Calculated properties

Task: estimate the GGA-PBE result for Cr2F5 (C2/c).
Answer: formation energy from the elements -2.5 eV/atom

Task: estimate the MACE-MPA-0 (machine-learned potential) result for Na3LiI4 (P-43m).
Answer: mean atomic volume 43 Å³/atom

Task: estimate the HSE06 result for CaAl₂ZrO₆ (R32, no. 155) (constrained to the CaAl₂TiO₆ lattice).
Answer: calculated energy band gap 5.4 eV

Q: What does LDA give for GeZrN₂ (P6̄m2, no. 187)?
A: The calculated energy band gap is 0.0 eV.

Task: estimate the TPSS result for ordered W₀.₅Mo₀.₅PAs (Cm, no. 8).
Answer: near-Fermi-level density of states (DOS, window half-width ≈ 0.2 eV) 0.181 states/eV per atom

Q: What does GGA-PBEsol give for TaWS4 (P-6m2)?
A: The near-Fermi-level density of states (DOS, window half-width ≈ 0.2 eV) is 0.399 states/eV per atom.

Task: estimate the GFN1-xTB (tight binding) result for In₄PN₃ (P4̄3m, no. 215).
Answer: isotropic shear modulus μ (Hill approximation) 24.38 GPa, Hill Young's modulus EH 65.77 GPa, elastic stiffness constant C11 100.2 GPa, elastic stiffness constant C12 58.74 GPa, elastic stiffness constant C44 27.15 GPa and Poisson's ratio (Voigt–Reuss–Hill average) 0.349

Task: estimate the PBE+U result for Ca₂CdCrO₅ (Cc, no. 9).
Answer: formation energy from the elements -2.4 eV/atom